At the RPBE//rev-vdW-DF2 level, the reaction Al(N(CH3)2)(Cp)* → Al(Cp)* + N(CH3)2* on Al-terminated RuAl(100) shows an E_TS − E_IS, with the adsorbed reactant as initial state of 0.58 eV.

At the HSE06 on r2SCAN geometries level, a Zn atom (neighbours O at 1.92, 1.98, 2.13 and 2.29 Å; H at 1.69 Å; nearest metal Ga at 2.99 Å; 1.69 Å from the defect) at interstitial H (charge -1; as H on metal; nearest metals Zn at 1.7 Å, In at 2.0 Å, Ga at 2.5 Å, Zn at 3.0 Å and In at 3.1 Å) in amorphous multicomponent oxide with In, Ga and Zn cations in a mole ratio of 4:2:3 (remark: such values missed their lab check; a learned potential made the glass; usually not the lowest form at this charge; includes a lasting rearrangement of the glass) shows a ⁶⁷Zn NMR quadrupolar coupling parameter C_Q of 18.1 MHz and an EFG tensor asymmetry of 0.47.

According to rev-vdW-DF2, SiH4 adsorbed on Si-terminated C54-TiSi2(111) precovered with 8.8 Br per nm² (1.36 nm² cell) (remark: this method missed its lab check on clean surfaces; the surface itself rearranges; the layer rearranges into a lower form than its reference; the layer has a lower arrangement that the search missed; the search may have missed a lower arrangement of the layer; may include a further rebuilding of the surface; the layer is metastable) has a ΔE_ads (negative for stable adsorption) of -0.23 eV.

According to DD-RSH-CAM, a Ge_Y center in C-type Y₂O₃ (8a site, CN = 6 (O), d_avg = 2.28 Å) (remark: the host's gap may be too wide; this method missed its lab check) has a (1+/1−) transition level above the valence band of 4.64 eV and a (1+/1−) transition level below the conduction band of 2.44 eV.

According to ωB97M-V/SMD//B3LYP-D4, Si–O bond scission in aqueous Si(OH)F₂-OSiH₃, a molecular model of SiO₂, by H2O with the aid of NH₃ (microsolvated by 3 extra waters, 1 mol/L etchant, associative route) (remark: this method missed its lab check) has a contribution of the gas-phase electronic energy to Δ‡G at T = 25 °C of 75.5 kJ/mol, an implicit solvation contribution to the free energy barrier at 25 °C of -5.9 kJ/mol, a ZPE part of the Gibbs barrier (25 °C) of -7.6 kJ/mol, a thermal enthalpy contribution to ΔG‡ at 25 °C of -2.1 kJ/mol and an entropic barrier −TΔS‡ at 25 °C of 4.0 kJ/mol.

According to rev-vdW-DF2, Co(0001) with adsorbed CCHCCHC has a net Bader charge of the adsorbate of -1.36 e, a ΔΦ_ads at an area of 0.85 nm² per adsorbate of -0.39 eV and a highest harmonic vibrational frequency of the adsorbate of 2985 cm^-1.

At the DD-r2SCAN level, a Mg_Al center in α-Al₂O₃ in R-3c (lowest-energy configuration for each charge state) (remark: not checked against measurements) shows an Ω_rel at q = 0 of 5.4 Å3.

According to r2SCAN+rVV10 on r2SCAN geometries, La_i in amorphous Ga₂O₃ (charge q = +1, E_F − E_VBM = E_g/2, mean of the per-cell minimum-energy sites) (remark: not checked against measurements; a learned potential made the glass) has a solution energy with bulk lanthanum as the reference state of -6.03 eV and a solution energy referenced to the isolated La atom of -10.24 eV.